First-principles data

perovskite-phase SrTiO3 with Hf occupying 1 of the Ti sites in 4 formula units, stress-free, space group P1, pseudocubic axes a ≤ b ≤ c
functional: PBEsol on r2SCAN+rVV10 geometries
remark: not checked against measurements; its symmetry isn't settled
average strontium Born charge along a: 2.50 e
average Born dynamical charge of Sr along b: 2.50 e
mean strontium Born dynamical charge along c: 2.62 e
average hafnium Born charge along a: 6.39 e
average Born dynamical charge of Hf along b: 6.39 e
mean hafnium Born dynamical charge along c: 6.49 e